{"formula": "CaAlO(BO3)", "sg": "Ccc2", "xc": "r2SCAN", "nearest neighbours (B–O) [Å]": 1.36, "nearest neighbours (Al–O) [Å]": 1.73, "nearest neighbours (Ca–O) [Å]": 2.33}